Computed values

We ran PBEsol on CsMnSb [P4/nmm] (with the lattice vectors of RbMnSb) and found that its net magnetic moment μ is 0.00 μ_B/atom.
We ran PBEsol on Co$_{6}$Sn$_{5}$Al [Cmmm] ((001)-layered antiferromagnetic order) and found that its net magnetic moment μ is 0.00 μ_B/atom.
We ran HSE06 on Sn2CrTe6 [C2/m] and found that its net magnetic moment μ is 0.27 μ_B/atom.
When CoPtAl2 [P21] (+0.75% uniaxial strain along [100]) is calculated with r2SCAN, the net magnetic moment μ is 0.26 μ_B/atom.
When B2 iron monoaluminide is calculated with PBEsol, the net magnetic moment μ is 0.34 μ_B/atom.
We ran BEEF-vdW on rutile vanadium dioxide (under +3% shear between [001] and [100]) and found that its net magnetic moment μ is 0.33 μ_B/atom.
When Cs2UCl6 [P-3m1] is calculated with r2SCAN, the net magnetic moment μ is 0.22 μ_B/atom.
When triiron boride (Fe$_{3}$B) [Pnma] (-1% equibiaxial strain in (010)) is calculated with PBEsol, the net magnetic moment μ is 1.20 μ_B/atom.
When NbFe$_{2}$ [Fd$\bar{3}$m] (with the lattice vectors of LuFe$_{2}$) is calculated with WC, the net magnetic moment μ is 0.96 μ_B/atom.
When Ba2CoHgO4 [P2/m] is calculated with PBEsol, the net magnetic moment μ is 0.38 μ_B/atom.
Experimentally, FeF2 (amorphous) has a saturation moment per atom of 1.3 μB (film, approximate; saturated at high field, below 21 K, magnetization). When iron(II) fluoride (FeF$_{2}$) [I4/mmm] is calculated with LDA, the net magnetic moment μ is 0.00 μ_B/atom.
When Y4FeZn3 [P4/mmm] is calculated with r2SCAN, the net magnetic moment μ is 0.19 μ_B/atom.
We ran r2SCAN on YHfCoGe$_{2}$ [I$\bar{4}$m2] and found that its net magnetic moment μ is 0.21 μ_B/atom.
We ran N12 on PtCoNi [P3m1] and found that its net magnetic moment μ is 0.88 μ_B/atom.
When MgLa2CrO6 [R-3] is calculated with LDA+U, the net magnetic moment μ is 0.20 μ_B/atom.
We ran HSE06 on Sc$_{4}$WMn$_{5}$ [P4/mmm] (ferromagnetic order) and found that its net magnetic moment μ is 1.01 μ_B/atom.
We ran HSEsol on Ta$_{2}$Co$_{7}$ [C2/m] (with the lattice vectors of Hf$_{2}$Co$_{7}$) and found that its net magnetic moment μ is 1.32 μ_B/atom.
When HfCrCN [P3m1] is calculated with HSE06 (remark: not the ground state), the net magnetic moment μ is 0.25 μ_B/atom.
We ran rev-vdW-DF2 on ZrNi$_{6}$Zn [P$\bar{6}$m2] and found that its net magnetic moment μ is 0.03 μ_B/atom.
When Fe$_{5}$RuPd$_{4}$ [Cmmm] is calculated with PBEsol, the net magnetic moment μ is 1.45 μ_B/atom.
When Fe$_{2}$Pd$_{3}$Ni$_{3}$ [Pmmm] is calculated with r2SCAN+rVV10, the net magnetic moment μ is 1.25 μ_B/atom.
We ran PBEsol on CsErO$_{2}$ [R$\bar{3}$m] and found that its net magnetic moment μ is 0.75 μ_B/atom.
When CoFe$_{3}$Ni$_{4}$ [P4/mmm] is calculated with AM05, the net magnetic moment μ is 1.48 μ_B/atom.
We ran r2SCAN+SOC on LaMnPtGe$_{2}$ [I$\bar{4}$m2] and found that its net magnetic moment μ is 0.00 μ_B/atom.